Formula	System	Functional	Remark	Rice-Wang change in the work of separation per solute atom (negative if embrittling) (solute left where the cleavage finds it) [eV]
S at the Σ5 symmetric tilt grain boundary with [001] tilt axis and (210) GB plane in bcc Mo	solute coverage of one atom per 0.89 nm²	RPBE	only its sign in r2SCAN was checked against measurements	-1.67